| Compound | Case | Method | Remark | Result |
|---|---|---|---|---|
| loss of one H atom from adsorbed CH3C(CH2)NCCH to the Co/Si-terminated CoSi(100) surface, leaving CH3C(CH)NCCH* and H* | - | rev-vdW-DF2 | - | stretched C-H bond length in the TS geometry (bond breaking) 1.55 Å; rigid-slab imaginary frequency at the first-order saddle point, given as a positive number 752 1/cm; transition-state net Bader charge of the adsorbate -1.50 e; ZPE correction to the forward barrier -0.13 eV |
| the reaction CH3CH* + O* → CH2CH* + OH* on Rh(111) | - | rev-vdW-DF2 | - | stretched C-H bond length in the TS geometry (bond breaking) 1.44 Å; H···O distance in the TS geometry (bond making) 1.41 Å; rigid-slab imaginary frequency at the first-order saddle point, given as a positive number 1472 1/cm; transition-state net Bader charge of the adsorbate -0.76 e; ZPE correction to the forward barrier -0.13 eV |
| scission of C2H5* into C2H4* and H* on the (011) face of IrSi terminated by Si (axes b < a < c) | - | rev-vdW-DF2 | - | stretched C-H bond length in the TS geometry (bond breaking) 1.97 Å; rigid-slab imaginary frequency at the first-order saddle point, given as a positive number 142 1/cm; transition-state net Bader charge of the adsorbate -0.25 e; ZPE correction to the forward barrier -0.15 eV |
| loss of one H atom from adsorbed C2H5 to the Ni/Si-terminated NiSi(111) surface, leaving C2H4* and H* | - | rev-vdW-DF2 | - | stretched C-H bond length in the TS geometry (bond breaking) 1.76 Å; rigid-slab imaginary frequency at the first-order saddle point, given as a positive number 679 1/cm; transition-state net Bader charge of the adsorbate -0.90 e; ZPE correction to the forward barrier -0.15 eV |
| reaction Ru(C2H5)Cp(CO)2* + O* → Ru(CH3CH)Cp(CO)2* + OH* on Ru(0001) | - | rev-vdW-DF2 | - | stretched C-H bond length in the TS geometry (bond breaking) 1.48 Å; H···O distance in the TS geometry (bond making) 1.33 Å; rigid-slab imaginary frequency at the first-order saddle point, given as a positive number 1461 1/cm; transition-state net Bader charge of the adsorbate -1.50 e; ZPE correction to the forward barrier -0.21 eV |
| dissociation of adsorbed CH2CHCHCH2 into adsorbed CH2CHCCH2 and H on Ir(111) | - | rev-vdW-DF2 | - | stretched C-H bond length in the TS geometry (bond breaking) 1.44 Å; rigid-slab imaginary frequency at the first-order saddle point, given as a positive number 644 1/cm; transition-state net Bader charge of the adsorbate -0.21 e; ZPE correction to the forward barrier -0.15 eV |
| reaction Mo(PhEt)* → Mo(cyclo[C(CHCH3)CHCHCHCHCH])* + H* on Mo(110) | PhEt: ethylbenzene | rev-vdW-DF2 | - | stretched C-H bond length in the TS geometry (bond breaking) 1.44 Å; rigid-slab imaginary frequency at the first-order saddle point, given as a positive number 654 1/cm; transition-state net Bader charge of the adsorbate -1.31 e; ZPE correction to the forward barrier -0.15 eV |
| the reaction CH3NC(CH3)NCHO* → CH3NC(CH3)NCO* + H* on Cu(111) | - | rev-vdW-DF2 | - | stretched C-H bond length in the TS geometry (bond breaking) 1.70 Å; rigid-slab imaginary frequency at the first-order saddle point, given as a positive number 683 1/cm; transition-state net Bader charge of the adsorbate -0.67 e; ZPE correction to the forward barrier -0.21 eV |
| the reaction cyclo[CH2CH2CHCHCH]* → CpH* + H* on Si-terminated C49-TiSi2(021) (axes a < c < b) | - | rev-vdW-DF2 | - | stretched C-H bond length in the TS geometry (bond breaking) 1.83 Å; rigid-slab imaginary frequency at the first-order saddle point, given as a positive number 414 1/cm; transition-state net Bader charge of the adsorbate -0.85 e; ZPE correction to the forward barrier -0.19 eV |
| dissociation of adsorbed CH3CH into adsorbed CH2CH and H on W(110) | - | rev-vdW-DF2 | - | stretched C-H bond length in the TS geometry (bond breaking) 1.54 Å; rigid-slab imaginary frequency at the first-order saddle point, given as a positive number 932 1/cm; transition-state net Bader charge of the adsorbate -0.94 e; ZPE correction to the forward barrier -0.11 eV |
| dissociation of adsorbed CH3CH into adsorbed CH3C and H on Co(0001) | - | rev-vdW-DF2 | - | stretched C-H bond length in the TS geometry (bond breaking) 1.49 Å; rigid-slab imaginary frequency at the first-order saddle point, given as a positive number 611 1/cm; transition-state net Bader charge of the adsorbate -0.42 e; ZPE correction to the forward barrier -0.08 eV |
| loss of one H atom from adsorbed CH2NH2 to the Al/Sc-terminated Al3Sc(111) surface, leaving CHNH2* and H* | - | rev-vdW-DF2 | - | stretched C-H bond length in the TS geometry (bond breaking) 1.65 Å; rigid-slab imaginary frequency at the first-order saddle point, given as a positive number 1074 1/cm; transition-state net Bader charge of the adsorbate -1.35 e; ZPE correction to the forward barrier -0.17 eV |
| TiN(100), N/Ti-terminated: cyclo[CH2CH2CH2CH2CH2]* → cyclo[CH2CH2CH2CH2CH]* + H* | - | rev-vdW-DF2 | - | stretched C-H bond length in the TS geometry (bond breaking) 1.64 Å; rigid-slab imaginary frequency at the first-order saddle point, given as a positive number 149 1/cm; transition-state net Bader charge of the adsorbate -0.14 e; ZPE correction to the forward barrier -0.12 eV |
| reaction Ni(dmap)2* → Ni(CH3N(CH3)CH2C(CH3)O)(dmap)* + H* on Ni-terminated δ-Ni2Si(100) (axes b < a < c) | dmap: 1-dimethylamino-2-propoxide | rev-vdW-DF2 | the barrier may be too low, as DFT didn't follow the whole path | stretched C-H bond length in the TS geometry (bond breaking) 1.63 Å; rigid-slab imaginary frequency at the first-order saddle point, given as a positive number 478 1/cm; transition-state net Bader charge of the adsorbate -0.06 e; ZPE correction to the forward barrier -0.21 eV |
| the reaction HCHO* → HCO* + H* on Al-terminated Al3Ti(110) | - | rev-vdW-DF2 | - | stretched C-H bond length in the TS geometry (bond breaking) 1.76 Å; rigid-slab imaginary frequency at the first-order saddle point, given as a positive number 723 1/cm; transition-state net Bader charge of the adsorbate -2.24 e; ZPE correction to the forward barrier -0.21 eV |
| reaction C6H6* → cyclo[CCHCHCHCHCH]* + H* on Ru/Si-terminated CsCl-type RuSi(110) | - | rev-vdW-DF2 | the barrier may be too low, as DFT didn't follow the whole path | stretched C-H bond length in the TS geometry (bond breaking) 1.76 Å; rigid-slab imaginary frequency at the first-order saddle point, given as a positive number 544 1/cm; transition-state net Bader charge of the adsorbate -0.23 e; ZPE correction to the forward barrier -0.17 eV |
| reaction Ni(CH2CHCH2)(Cp)* → Ni(cyclo[CCHCHCHCH])(CH2CHCH2)* + H* on Ni(111) | - | rev-vdW-DF2 | - | stretched C-H bond length in the TS geometry (bond breaking) 1.65 Å; rigid-slab imaginary frequency at the first-order saddle point, given as a positive number 817 1/cm; transition-state net Bader charge of the adsorbate -0.18 e; ZPE correction to the forward barrier -0.11 eV |
| elementary step CH3CH(CH3)NCH* + * → CH3C(CH3)NCH* + H* on CoSi2(111) with Si termination | - | rev-vdW-DF2 | - | stretched C-H bond length in the TS geometry (bond breaking) 1.61 Å; rigid-slab imaginary frequency at the first-order saddle point, given as a positive number 747 1/cm; transition-state net Bader charge of the adsorbate -1.51 e; ZPE correction to the forward barrier -0.20 eV |
| cyclo[CH2CH2CHCHCH](ad) → HCp(ad) + H(ad) on Al3Ta(110) (Al-terminated) | - | rev-vdW-DF2 | - | stretched C-H bond length in the TS geometry (bond breaking) 1.76 Å; rigid-slab imaginary frequency at the first-order saddle point, given as a positive number 680 1/cm; transition-state net Bader charge of the adsorbate -0.91 e; ZPE correction to the forward barrier -0.22 eV |
| the reaction Ni(CH2CHCH2)2* → Ni(CH2CHCH2)(CH2CCH2)* + H* on Si-terminated NiSi2(111) | - | rev-vdW-DF2 | the barrier may be too low, as DFT didn't follow the whole path | stretched C-H bond length in the TS geometry (bond breaking) 1.76 Å; rigid-slab imaginary frequency at the first-order saddle point, given as a positive number 784 1/cm; transition-state net Bader charge of the adsorbate -1.35 e; ZPE correction to the forward barrier -0.17 eV |